First-principles data

When BiIn2SbTe6 [No. 6] is calculated with r2SCAN+D3(BJ), the unit cell dimension a is 7.440 Å, the unit-cell parameter b is 4.300 Å, the unit cell dimension c is 10.51 Å, the crystallographic density Dx is 6.742 g/cm3, the mean nearest-neighbour (NN) spacing is 2.969 Å and the β (conventional cell) is 103.8 degrees.
When Ga substituting for Mg (site 2 of 2) in beta-MgMoO4 [C2/m] (12.5% Ga) is calculated with DFT-PBEsol (remark: doubtful: the moment doesn't fit the electron count, so bands are partly filled on this k-mesh), the total spin magnetic moment of the cell is 0.690 μ_B and the largest atomic spin magnetic moment is 0.087 μ_B.
When a (100)-oriented Ag4Al3 surface [No. 71] (6.1 Å slab) is calculated with HSE03, the calculated E_gap is 0.0 eV.
When a (100)-oriented Cd4SnS5 surface [No. 139] (7.7 Å slab) is calculated with DFT-PBEsol, the electron affinity (EA) is 4.6 eV.
We ran r2SCAN+D3(BJ) on the (10-11) surface of ilmenite-type ZnGeO3 [R-3] (8.2 Å film) and found that its E_surf is 1.8 J m⁻².
When a (111)-oriented Sc2Rh6B surface [No. 225] (9.1 Å slab) is calculated with hybrid DFT (HSE06), the D(E) averaged from about 0.2 eV below to about 0.2 eV above EF is 0.551 states/eV per atom.
We ran DFT (r2SCAN) on a (001)-oriented Au3Cu2 surface [No. 12] (8.9 Å slab) and found that its mean nearest-neighbour (NN) spacing is 2.598 Å, its distance between the top and bottom atomic planes of the slab is 7.571 Å and its minimum nearest-neighbour distance is 2.564 Å.
We ran WC on Ni6Zn2C [Fm-3m] and found that its D(E) averaged from about 0.4 eV below to about 0.4 eV above EF is 0.513 states/eV per atom.
When a two-dimensional structure of HgPH3 [No. 11] (2-layer slab) is calculated with DFT (r2SCAN), the electron affinity (EA) is 2.8 eV.
We ran DFT (r2SCAN) on a neutral Ge vacancy defect in a sheet of GeSb2Te4 (supercell size: 28 atoms) and found that its thickness d from the bottommost to the topmost atom is 11.03 Å, its average outward breathing displacement of the defect's nearest neighbours is -0.146 Å and its maximum host-atom displacement Δr_max is 0.258 Å.
We ran rev-vdW-DF2 on a neutral Ba vacancy in Ba3Bi4O12 [Im-3] (38-atom cell) and found that its D(E) averaged from about 0.4 eV below to about 0.4 eV above EF is 0.154 states/eV per atom.
When a (10-10) thin film of Ag2CrO2 (approx. thickness 10 Å, Au instead of the outermost Ag) is calculated with hybrid DFT (HSE06), the calculated E_gap is 0.0 eV.